Simulation summary

trigonal SnGe12Si3 (space group P3m1, No. 156) by PBEsol (remark: without LO-TO splitting) => highest optical phonon frequency at Γ 389 1/cm
trigonal Be3Hg3S4Se2 (space group P3m1, No. 156) by HSE06 => atomic volume 21 Å³ per atom
orthorhombic Y2Ir2Cu (space group Immm, No. 71), -1.5% strain applied along the [010] axis by HSE06 (remark: without LO-TO splitting) => highest optical phonon frequency at Γ 207 1/cm
trigonal HgZn3S3Se (space group P3m1, No. 156) by PET-OMAD-S (machine-learned potential) => atomic volume 21 Å³ per atom
rhombohedral Ga3AlN4 (space group R3m, No. 160), +1.6% strain applied along the [11-20] axis by r²SCAN (remark: without LO-TO splitting) => highest optical phonon frequency at Γ 781 1/cm
orthorhombic Ba2Zn4AlGaIn2 (space group Amm2, No. 38) by r²SCAN => crystallographic density Dx 5.971 g/cc, ⟨dNN⟩ 2.814 Å, lattice constant a 6.516 Å, unit cell dimension b 6.576 Å, c 11.20 Å, ⟨dNN⟩ (In site, 5-fold coordination) 2.785 Å
triclinic Ba2CuAgO8 (space group P1, No. 1) by r²SCAN => atomic volume 15 Å³ per atom
monoclinic Sc2MoAl2Ga (space group C2/m, No. 12) by PBEsol => atomic volume 17 Å³ per atom
rhombohedral GaAl4PSb4 (space group R3m, No. 160), +2% biaxial strain parallel to (0001) by r2SCAN+SOC => atomic volume 28 Å³ per atom
tetragonal YScIn2N4 (space group P4mm, No. 99), -1% biaxial strain parallel to (001) by HSE06 (remark: without LO-TO splitting) => highest optical phonon frequency at Γ 625 1/cm
cubic La2Rh (space group Fm-3m, No. 225) by optPBE-vdW (remark: without LO-TO splitting) => highest optical phonon frequency at Γ 103 1/cm
gamma-InSe (space group R3m, No. 160), -1.2% biaxial strain parallel to (0001) by rev-vdW-DF2 => minimum optical phonon frequency ω_min at the Γ point (imaginary modes negative) 37.88 1/cm